First-principles data

Within r²SCAN+rVV10, P42/nmc HfO2 with 6.25 cation% Si layered plane by plane into adjacent cation planes normal to the polar phase's b-axis (fully relaxed Hf30Si2O64 supercell) is found to have an effective CN of Si of 4.0, a mean bond length at Si sites of 1.666 Å, an effective CN of Hf of 6.6, a mean bond length at Hf sites of 2.134 Å, an effective CN of O of 3.0 and a mean bond length at O sites of 2.071 Å.